Q: What does HSE06 give for the (100) facet of Bi10O12(SeO4)3 (space group C2) (outermost layer BiO, subsurface O, from the bulk band edges)?
A: The electron affinity is 3.0 eV.